crystal, case, method, remark, thermochemical threshold E_th(0 K) [eV]
the gas-phase dissociative electron attachment e⁻ + Pd(hfac)2 → Pd(hfac) + hfac⁻, hfac: hexafluoroacetylacetonato, r2SCAN-D4//ωB97X-D3(BJ), not checked against measurements, -0.13
ion-pair production in the gas phase (e + SiH(OH)₂ → SiH(OH)⁺ + OH⁻ + e), -, PBE0-D3(BJ)//ωB97X-D3(BJ), not checked against measurements, 11.00